Task: estimate the rev-vdW-DF2 result for orthorhombic thallium mercury oxide (Tl2HgO2) [Cmce, orthorhombic].
Answer: volumetric mass density 9.46 g cm⁻³ and ΔE vs. competing phases 82 meV atom⁻¹

Q: What does r2SCAN give for tetragonal yttrium magnesium hydride (Y2MgH3) [P4/nmm, tetragonal]?
A: The volumetric mass density is 3.69 g cm⁻³, the ΔE vs. competing phases is 9 meV atom⁻¹, the E_coh is 3.44 eV per atom and the DOS at EF is 0.24 per eV per atom.